First-principles data

formula	space group	method	remark	formation enthalpy [eV per atom]
tetragonal PtCu	No. 99	r2SCAN+SOC	-	-0.1
tetragonal Mg₅Y₃	No. 139	MS2	-	-0.1
Mg6S5	C2/m	optB88-vdW	doubtful: it includes the strain energy of another functional's geometry	-1.4
orthorhombic Cd₄Se₂STe	No. 65	rSCAN	doubtful: it includes the strain energy of another functional's geometry	-0.6
rhombohedral In₃GaO₆	No. 146	SevenNet-0 (machine-learned potential)	-	-1.6
orthorhombic Ta₃B₄	No. 71	GGA-PBEsol	-	-0.8
Mg6ZrO8	Fm-3m	HSE06	doubtful: it includes the strain energy of another functional's geometry	-2.9
monoclinic Sn₃S₅Se	No. 8	r2SCAN+rVV10	doubtful: it includes the strain energy of another functional's geometry	-0.6
Au3AsSe4	P-43m	r²SCAN	-	0.1
monoclinic GaNbO₄	No. 12	SevenNet-l3i5 (machine-learned potential)	-	-2.3
tetragonal BeZn₂	No. 139	PET-OMat-S (machine-learned potential)	-	0.1
BeAlB	F-43m	r2SCAN+SOC	-	-0.1